First-principles data

BaPdGe3(100) slab (space group No. 107), 4.5 Å film by hybrid DFT (HSE06) → work function 3.6 eV
ordered Mg0.75Zn0.25Au(110) slab (space group No. 123), 6.9 Å film by PET-OMAD-S (machine-learned potential) → surface energy 0.8 J/m2
rocksalt InTe, Fe-for-In substitution, 1 in 16 by DFT (r2SCAN) (remark: doubtful: the run may have ended in a false, metastable or unconverged electronic or spin state) → lattice constant a 6.196 Å, mean distance from the doped site to its 6 nearest neighbours 2.870 Å, change in volume per atom -1.507 %
Co4PtAl5 (space group No. 123), neutral Al monovacancy (site 1 of 3), 40-atom cell, from the pure elements by r2SCAN+rVV10 → formation energy 3.8 eV
MnCoPd2Ni6 (space group No. 5) by BEEF-vdW → density of states within about 0.4 eV of the Fermi level 1.200 states/eV per atom, spin polarisation near the Fermi level -55.04 %, largest spin moment on one atom 3.364 μB
YScAlInN4 (space group P2/m) by WC → hole mass (harmonic mean over directions) 0.866 m_e, energy of mixing from YSc2InN4 and YAl2InN4 in the P2/m structure 8.457 meV/atom
Hf3Pt2NiAl3 (space group P-62m), (10-10) surface, 12.2 Å film by optPBE-vdW → work function 4.2 eV
RhPCl2, Te-for-P substitution in a sheet, 1 in 9 by DFT (r2SCAN) → lattice constant a 3.510 Å, height between the outermost atoms 5.619 Å, mean distance from the doped site to its 4 nearest neighbours 2.553 Å, change in area per atom 1.576 %
Sc5Ag4In (space group P4/mmm), neutral Sc vacancy (site 3 of 3), 40-atom cell by DFT (r2SCAN) → largest shift of a host atom 0.218 Å
ordered K0.5Li0.5CuCl2 (space group No. 23), neutral Cl monovacancy, 32-atom cell by hybrid DFT (HSE06) → mean outward shift of the defect site's first shell of neighbours 0.619 Å, largest shift of a host atom 1.197 Å
CsTlK2S2 (space group No. 31) by optB88-vdW → mean electron effective mass 0.71 m_e
Li2EuGeS4 (space group No. 121) by DFT-PBEsol → largest spin moment on one atom 6.825 μB
Ni3InSnSe2 (space group No. 166), neutral Sn monovacancy, 28-atom cell, from the pure elements by optB88-vdW (remark: doubtful: it includes the strain energy of another functional's geometry) → formation energy 1.4 eV
La6Sn3O2 (space group No. 139) by hybrid DFT (HSE06) → calculated band gap 0.0 eV
In4Fe3RuGa4 (space group Imm2) by PBEsol+DMFT → largest lasting moment of a d shell in the paramagnet 0.963 μB, largest instantaneous moment of a d shell 1.921 μB, mass enhancement of the quasiparticles 2.330
ScHf2Zn9(100) slab (space group No. 12), 8.4 Å film by DFT (LDA) → calculated band gap 0.0 eV
Cu2Al, (001)-oriented slab, about 8 Å thick ({0001} on the underlying hexagonal axes), with Sn for the outermost Al by DFT-PBEsol → mean distance to the nearest neighbour 2.549 Å, height between the outermost atoms 7.328 Å, distance from a replaced site to the nearest atom of the rest of the film 2.611 Å
La2Mn2CGe2(010) slab (space group No. 12), 6.1 Å film by HISS → density of states within about 0.2 eV of the Fermi level 0.248 states/eV per atom, spin polarisation near the Fermi level 28.70 %, largest spin moment on one atom 3.413 μB
LaYMo2N6 (space group Pm) by DFT-PBEsol → energy of mixing from YMoN3 and LaMoN3 in the P21/m structure 17.05 meV/atom
YAuCuSi2, (100)-oriented slab, about 10 Å thick, with Cd for the outermost Au by vdW-DF3-opt2 → density of states within about 0.2 eV of the Fermi level 0.474 states/eV per atom
Zr5Co2Ga (space group I4/mcm), Pb substituting for Ga, 1 in 4 by TM (remark: doubtful: it includes the strain energy of another functional's geometry) → substitution energy 0.8 eV
Y3RhPd2In2Sn(010) slab (space group No. 38), 6.6 Å film by DFT-PBEsol → work function 3.3 eV
Cu2O(100) slab (space group No. 63), 3.7 Å film by DFT-PBEsol → calculated smallest direct gap 1.167 eV; vs observed: bulk Cu2O (cuprite, Pn-3m): band gap = 2.2 eV
tetragonal scheelite BiVO4, Zn-for-Bi substitution, 12.5% Zn by hybrid DFT (HSE06) → calculated widest gap near the Fermi level 3.199 eV, calculated gap between filled and empty levels 0.000 eV